crystal  symmetry  case  method  remark  ω_max(Γ) [cm⁻¹]
ordered Cd₀.₅Zn₀.₅Ga₂O₄  C2/m  -  SevenNet-0 (machine-learned potential)  without LO-TO splitting  657
ordered Hf₀.₅Zr₀.₅O₂  P-4m2  -1.2% (001) biaxial strain  PBEsol  without LO-TO splitting  681
PbBr₂  Cmce  under biaxial strain of +1% in the (001) plane, other dimensions fixed  LDA  without LO-TO splitting  150
In₂BiBr  Imm2  -  PET-OMat-S (machine-learned potential)  doubtful: it relaxed to a cell whose proportions differ from the given one's by over 8%; without LO-TO splitting  146